The (10-10) surface of TaSiC2 (space group #186) (11.1 Å thick layer) was studied in PBE (remark: doubtful: it includes the strain energy of another functional's geometry), where its surface energy equals 1.7 J/m2. The (10-10) surface of CdPbTe2 (space group #166) (6.5 Å thick layer) was studied in r²SCAN (remark: doubtful: it includes the strain energy of another functional's geometry), where its surface energy equals 0.3 J/m2. The (001) surface of CdSe (space group #225) (8.6 Å thick layer) was studied in LDA (remark: doubtful: it includes the strain energy of another functional's geometry), where its surface energy equals 0.4 J/m2. The (100) surface of Ga2Ta3 (space group #127) (3.4 Å thick layer) was studied in PBEsol, where its surface energy equals 2.7 J/m2. Within PBE, the (11-20) surface of YAlO3 (space group #156) (9.9 Å thick layer) (remark: doubtful: it includes the strain energy of another functional's geometry) is found to have a surface energy of 0.0 J/m2. The (10-10) surface of stage-1 LiC6 (11.2 Å thick layer) was studied in r²SCAN, where its surface energy equals 4.0 J/m2. Within PET-OMat-S (machine-learned potential), the (100) surface of WVSi4 (space group #65) (11.2 Å thick layer) is found to have a surface energy of 2.0 J/m2. The (101) surface of L10 PdPt (space group P4/mmm) (6.8 Å film) was studied in PET-MAD-S 1.6 (machine-learned potential), where its surface energy equals 1.7 J/m2. Within LDA, the (111) surface of vacancy-ordered double perovskite SnRb2Br6 (6.4 Å thick layer) is found to have a surface energy of 0.2 J/m2. Within r²SCAN, the (10-10) surface of Mg4PBr5 (space group #189) (20.4 Å thick layer) is found to have a surface energy of 0.1 J/m2. Within PBE, the (10-10) surface of wurtzite InAs (space group P63mc) (7.4 Å film) is found to have a surface energy of 0.4 J/m2. Measurements on InAs (F-43m) find a surface energy of 0.43 J/m² (single crystal, (110) face, indentation). The (110) surface of IrO2 (space group #205) (5.2 Å thick layer) was studied in vdW-DF2 (remark: doubtful: it includes the strain energy of another functional's geometry), where its surface energy equals 2.0 J/m2.